{"formula": "PbCaSrBr6", "sg": "P4_2nm", "xc": "r2SCAN+rVV10", "average volume of strontium atoms by Bader partitioning [Å³]": 19.6, "average volume of calcium atoms by Bader partitioning [Å³]": 13.9, "average volume of lead atoms by Bader partitioning [Å³]": 25.5, "average volume of bromine atoms by Bader partitioning [Å³]": 43.8}
{"formula": "GdLa3O4Br4", "sg": "P4mm", "xc": "DFT (r2SCAN)", "average volume of lanthanum atoms by Bader partitioning [Å³]": 19.6, "average volume of gadolinium atoms by Bader partitioning [Å³]": 16.4, "average volume of oxygen atoms by Bader partitioning [Å³]": 12.9, "average volume of bromine atoms by Bader partitioning [Å³]": 34.2}
{"formula": "C24H34N4NiS4", "sg": "P-1", "xc": "r2SCAN+rVV10", "average volume of nitrogen atoms by Bader partitioning [Å³]": 10.8, "average volume of hydrogen atoms by Bader partitioning [Å³]": 6.8, "average volume of nickel atoms by Bader partitioning [Å³]": 14.2, "average volume of carbon atoms by Bader partitioning [Å³]": 9.7, "average volume of sulfur atoms by Bader partitioning [Å³]": 28.3}
{"formula": "La3BO3N2", "sg": "Pnma", "xc": "DFT (r2SCAN)", "average volume of lanthanum atoms by Bader partitioning [Å³]": 18.3, "average volume of boron atoms by Bader partitioning [Å³]": 2.2, "average volume of oxygen atoms by Bader partitioning [Å³]": 13.8, "average volume of nitrogen atoms by Bader partitioning [Å³]": 15.7}
{"formula": "Ag7ZnGa2Sn2", "sg": "Cmmm", "xc": "DFT (r2SCAN)", "average volume of silver atoms by Bader partitioning [Å³]": 18.6, "average volume of zinc atoms by Bader partitioning [Å³]": 14.1, "average volume of gallium atoms by Bader partitioning [Å³]": 17.6, "average volume of tin atoms by Bader partitioning [Å³]": 22.2}
{"formula": "potassium hexachloromanganate(II)", "sg": "Im-3m", "xc": "r2SCAN+U+rVV10", "average volume of potassium atoms by Bader partitioning [Å³]": 21.7, "average volume of manganese atoms by Bader partitioning [Å³]": 11.3, "average volume of chlorine atoms by Bader partitioning [Å³]": 34.6}
{"formula": "Ca2Ir2InAl3", "sg": "Cm", "xc": "DFT (r2SCAN)", "average volume of calcium atoms by Bader partitioning [Å³]": 14.2, "average volume of iridium atoms by Bader partitioning [Å³]": 37.1, "average volume of indium atoms by Bader partitioning [Å³]": 24.9, "average volume of aluminum atoms by Bader partitioning [Å³]": 12.3}
{"formula": "Sn4IrRhLa2", "sg": "Amm2", "xc": "DFT (r2SCAN)", "average volume of lanthanum atoms by Bader partitioning [Å³]": 24.1, "average volume of rhodium atoms by Bader partitioning [Å³]": 22.9, "average volume of iridium atoms by Bader partitioning [Å³]": 26.1, "average volume of tin atoms by Bader partitioning [Å³]": 25.7}
{"formula": "rhodium diselenide", "sg": "Pnnm", "xc": "DFT (r2SCAN)", "average volume of rhodium atoms by Bader partitioning [Å³]": 16.0, "average volume of selenium atoms by Bader partitioning [Å³]": 20.9}
{"formula": "Co2Fe3WP6O24", "sg": "R3", "xc": "r2SCAN+U", "average volume of cobalt atoms by Bader partitioning [Å³]": 10.8, "average volume of iron atoms by Bader partitioning [Å³]": 7.4, "average volume of tungsten atoms by Bader partitioning [Å³]": 9.7, "average volume of phosphorus atoms by Bader partitioning [Å³]": 2.8, "average volume of oxygen atoms by Bader partitioning [Å³]": 15.1}
{"formula": "Cu3Y3Si", "sg": "C2/m", "xc": "DFT (r2SCAN)", "average volume of yttrium atoms by Bader partitioning [Å³]": 17.1, "average volume of copper atoms by Bader partitioning [Å³]": 22.7, "average volume of silicon atoms by Bader partitioning [Å³]": 21.9}
{"formula": "BiNbMg14", "sg": "P-6m2", "xc": "DFT (r2SCAN)", "average volume of magnesium atoms by Bader partitioning [Å³]": 16.0, "average volume of niobium atoms by Bader partitioning [Å³]": 79.2, "average volume of bismuth atoms by Bader partitioning [Å³]": 51.6}
{"formula": "Cu5Mg13Y5", "sg": "Cmcm", "xc": "DFT (r2SCAN)", "average volume of yttrium atoms by Bader partitioning [Å³]": 19.0, "average volume of magnesium atoms by Bader partitioning [Å³]": 16.0, "average volume of copper atoms by Bader partitioning [Å³]": 39.8}
{"formula": "TaFeBiO6", "sg": "P4_2nm", "xc": "r2SCAN+U", "average volume of bismuth atoms by Bader partitioning [Å³]": 15.1, "average volume of iron atoms by Bader partitioning [Å³]": 7.8, "average volume of tantalum atoms by Bader partitioning [Å³]": 9.2, "average volume of oxygen atoms by Bader partitioning [Å³]": 13.3}
{"formula": "Cs3Mg2CdF9", "sg": "P-3m1", "xc": "DFT (r2SCAN)", "average volume of cesium atoms by Bader partitioning [Å³]": 28.2, "average volume of magnesium atoms by Bader partitioning [Å³]": 4.8, "average volume of cadmium atoms by Bader partitioning [Å³]": 14.0, "average volume of fluorine atoms by Bader partitioning [Å³]": 14.0}
{"formula": "C-type terbium(III) oxide", "xc": "DFT (r2SCAN)", "average volume of terbium atoms by Bader partitioning [Å³]": 14.5, "average volume of oxygen atoms by Bader partitioning [Å³]": 15.7}
{"formula": "Nb3TaTi", "sg": "C2/m", "xc": "DFT (r2SCAN)", "average volume of titanium atoms by Bader partitioning [Å³]": 12.1, "average volume of tantalum atoms by Bader partitioning [Å³]": 20.2, "average volume of niobium atoms by Bader partitioning [Å³]": 19.0}
{"formula": "Ba2AgGa4Ge3", "sg": "P-4m2", "xc": "DFT (r2SCAN)", "average volume of barium atoms by Bader partitioning [Å³]": 26.3, "average volume of silver atoms by Bader partitioning [Å³]": 23.5, "average volume of gallium atoms by Bader partitioning [Å³]": 19.8, "average volume of germanium atoms by Bader partitioning [Å³]": 24.8}
{"formula": "AlCuLaSrO5", "sg": "Pbcm", "xc": "r2SCAN+U", "average volume of strontium atoms by Bader partitioning [Å³]": 16.6, "average volume of lanthanum atoms by Bader partitioning [Å³]": 17.8, "average volume of copper atoms by Bader partitioning [Å³]": 9.8, "average volume of aluminum atoms by Bader partitioning [Å³]": 3.5, "average volume of oxygen atoms by Bader partitioning [Å³]": 14.4}
{"formula": "Ta9Ni2Se6", "sg": "P-62m", "xc": "DFT (r2SCAN)", "average volume of nickel atoms by Bader partitioning [Å³]": 15.3, "average volume of tantalum atoms by Bader partitioning [Å³]": 15.5, "average volume of selenium atoms by Bader partitioning [Å³]": 24.6}
{"formula": "InCu4Ho", "sg": "F-43m", "xc": "DFT (r2SCAN)", "average volume of holmium atoms by Bader partitioning [Å³]": 15.1, "average volume of copper atoms by Bader partitioning [Å³]": 14.0, "average volume of indium atoms by Bader partitioning [Å³]": 20.1}
{"formula": "Na4AgBr5", "sg": "R-3m", "xc": "r2SCAN+rVV10", "average volume of sodium atoms by Bader partitioning [Å³]": 9.4, "average volume of silver atoms by Bader partitioning [Å³]": 20.1, "average volume of bromine atoms by Bader partitioning [Å³]": 38.8}
{"formula": "NaAlB14", "sg": "Imma", "xc": "DFT (r2SCAN)", "average volume of sodium atoms by Bader partitioning [Å³]": 7.5, "average volume of aluminum atoms by Bader partitioning [Å³]": 3.7, "average volume of boron atoms by Bader partitioning [Å³]": 8.1}
{"formula": "C24H36N2O6", "sg": "P-1", "xc": "r2SCAN+rVV10", "average volume of carbon atoms by Bader partitioning [Å³]": 9.6, "average volume of hydrogen atoms by Bader partitioning [Å³]": 5.2, "average volume of oxygen atoms by Bader partitioning [Å³]": 17.2, "average volume of nitrogen atoms by Bader partitioning [Å³]": 13.3}